NaNbSe2 (No. 194) by PBE => bulk modulus 62 GPa
ordered BaZr0.5Ti0.5O3 (No. 123), ε_[110] = +1.2%, uniaxial by rev-vdW-DF2 => computed smallest direct gap 1.937 eV